Simulation summary

CsGaBiH [P3m1, trigonal], point defect H_i^{0}, 36-atom simulation cell / r2SCAN / largest shift of a host atom: 1.213 Å
Ca2MnGe2 [C2/m, monoclinic], point defect H_i^{0}, 30-atom simulation cell / PBEsol / largest shift of a host atom: 0.124 Å